a dangling bond of Si3≡C• type near the SiO2/4H-SiC(1-100) interface (0.2 Å into the 4H-SiC from interface 1, total charge 0, reaction: C• + H2 → C-H + H) was studied in HISS (remark: one path at one site in one model; the same calculation in HSE06 missed its lab check), where its initial-state energy relative to the isolated neutral dangling bond and gas-phase H2 equals 0.02 eV, its relative energy of the transition state (zero: separated neutral dangling bond and H2 gas molecule) equals 0.60 eV, its FS energy referenced to the separated reactants, neutral dangling bond and gas-phase H2 equals 0.01 eV and its ΔE of reaction, isolated reactants to isolated products equals 0.00 eV.